DFT results

When Al2 Mg1 S2 Se1 Te1 [P1] is calculated with DFT-PBEsol, the isotropic shear modulus μ (Hill approximation) is 18.68 GPa, the Young's modulus (Voigt–Reuss–Hill average) is 47.91 GPa, the isotropic Poisson ratio (VRH) is 0.283, the longitudinal sound velocity vl (polycrystalline) is 4.313 km s⁻¹ and the transverse acoustic velocity vT in polycrystalline form is 2.374 km s⁻¹.

When RuGe2 [I4/mcm] is calculated with PET-OMat-S (machine-learned potential), the isotropic shear modulus μ (Hill approximation) is 33.63 GPa, the Young's modulus (Voigt–Reuss–Hill average) is 93.41 GPa, the single-crystal elastic constant C11 is 228.8 GPa, the single-crystal elastic constant C12 is 103.2 GPa, the single-crystal elastic constant C13 is 95.15 GPa and the single-crystal elastic constant C33 is 217.0 GPa.

When Ca1 La2 O4 [Fd-3m] is calculated with SevenNet-l3i5+D3(BJ) (machine-learned potential), the isotropic shear modulus μ (Hill approximation) is 36.62 GPa, the Young's modulus (Voigt–Reuss–Hill average) is 97.30 GPa, the single-crystal elastic constant C11 is 137.0 GPa, the single-crystal elastic constant C12 is 73.25 GPa, the single-crystal elastic constant C44 is 40.17 GPa and the isotropic Poisson ratio (VRH) is 0.328.

We ran hybrid DFT (HSE06) on TiCo3B [Pm-3m] and found that its isotropic shear modulus μ (Hill approximation) is 125.3 GPa, its Young's modulus (Voigt–Reuss–Hill average) is 322.5 GPa, its single-crystal elastic constant C11 is 510.8 GPa, its single-crystal elastic constant C12 is 122.2 GPa, its single-crystal elastic constant C44 is 92.77 GPa and its isotropic Poisson ratio (VRH) is 0.286.

We ran PET-OMat-S+D3(BJ) (machine-learned potential) on Y3H3I2ClBr3 [Cm] and found that its isotropic shear modulus μ (Hill approximation) is 19.92 GPa, its Young's modulus (Voigt–Reuss–Hill average) is 48.59 GPa and its isotropic Poisson ratio (VRH) is 0.219.

When Ge1 Hf1 O8 Pb2 [Cmm2] is calculated with DFT-PBEsol, the isotropic shear modulus μ (Hill approximation) is 75.70 GPa, the Young's modulus (Voigt–Reuss–Hill average) is 198.6 GPa, the isotropic Poisson ratio (VRH) is 0.312, the longitudinal sound velocity vl (polycrystalline) is 5.601 km s⁻¹ and the transverse acoustic velocity vT in polycrystalline form is 2.929 km s⁻¹.

We ran PET-OMat-S+D3(BJ) (machine-learned potential) on Cd4PbS3Se2 [Imm2] and found that its isotropic shear modulus μ (Hill approximation) is 7.86 GPa, its Young's modulus (Voigt–Reuss–Hill average) is 22.23 GPa, its isotropic Poisson ratio (VRH) is 0.414, its longitudinal sound velocity vl (polycrystalline) is 3.180 km s⁻¹, its transverse acoustic velocity vT in polycrystalline form is 1.217 km s⁻¹ and its elastic-constant Debye temperature TD is 134.5 K.

We ran PET-MAD-S 1.6+D3(BJ) (machine-learned potential) on Au1 In1 Te2 [I-42m] and found that its isotropic shear modulus μ (Hill approximation) is 10.28 GPa, its Young's modulus (Voigt–Reuss–Hill average) is 26.78 GPa, its single-crystal elastic constant C11 is 36.58 GPa, its single-crystal elastic constant C12 is 28.80 GPa, its single-crystal elastic constant C13 is 11.63 GPa and its single-crystal elastic constant C33 is 31.53 GPa.